DFT results

We ran r²SCAN on orthorhombic Ti2Ga3Al3 in Pmmm and found that its average volume of titanium atoms by Bader partitioning is 11.6 Å³, its average volume of gallium atoms by Bader partitioning is 19.3 Å³ and its average volume of aluminum atoms by Bader partitioning is 13.7 Å³.
When tetragonal YPdCuGa2 in I-4m2 is calculated with r²SCAN, the distance between the nearest copper and gallium atoms is 2.46 Å, the distance between the nearest palladium and gallium atoms is 2.46 Å and the distance between the nearest yttrium and gallium atoms is 3.19 Å.
When IrPdZnIn in F-43m is calculated with r²SCAN, the average volume of iridium atoms by Bader partitioning is 20.2 Å³, the average volume of palladium atoms by Bader partitioning is 16.6 Å³, the average volume of zinc atoms by Bader partitioning is 11.2 Å³ and the average volume of indium atoms by Bader partitioning is 13.8 Å³.
We ran HSE on orthorhombic KCeZnSe3 in Cmcm and found that its calculated energy band gap is 3.0 eV.
When Sr2ScOsO6 double perovskite is calculated with r²SCAN, the elastic shear modulus is 82.6 GPa, the Young's modulus (Y) is 213 GPa, the transverse contraction ratio is 0.29, the ρ is 6.59 g/cm³, the hydrostatic bulk modulus is 169 GPa and the AU is 0.07.
When LaNiPdAl in P63mc is calculated with r²SCAN, the size of the Ni NMR quadrupolar coupling CQ is 15.0 MHz, the highest nuclear quadrupole resonance frequency of nickel is 7.49 MHz, the zz component of the Pd electric-field-gradient tensor in its principal axis system is 11.4 ×10²¹ V/m², the EFG asymmetry parameter η at the Pd site is 0.00, the size of the Pd NMR quadrupolar coupling CQ is 183 MHz and the highest nuclear quadrupole resonance frequency of palladium is 54.8 MHz.
We ran r2SCAN + SOC on monoclinic Cs3CeF7 in Cm and found that its valence-band spin splitting is 28 meV and its spin-splitting energy ΔE (CB) is 1 meV.
When rhombohedral K4ZnF6 in R-3c is calculated with r²SCAN, the r2SCAN-calculated gap in the absence of spin-orbit effects is 5.73 eV.
When monoclinic Rb5Pu2F12 in C2/m is calculated with r²SCAN, the net spin moment is 0.5 μB/atom.
We ran HSE on monoclinic CsOH in P21/m and found that its calculated smallest direct gap is 5.28 eV and its calculated energy gap including spin-orbit interaction is 5.10 eV.
We ran r²SCAN on orthorhombic Ag3Zn13 in Amm2 and found that its nearest-neighbour Zn–Zn distance is 2.67 Å and its distance between the nearest silver and zinc atoms is 2.72 Å.
We ran r²SCAN on monoclinic Rb2K2V2O7 in C2/m and found that its average volume of rubidium atoms by Bader partitioning is 25.1 Å³, its average volume of potassium atoms by Bader partitioning is 21.3 Å³, its average volume of vanadium atoms by Bader partitioning is 7.7 Å³ and its average volume of oxygen atoms by Bader partitioning is 19.0 Å³.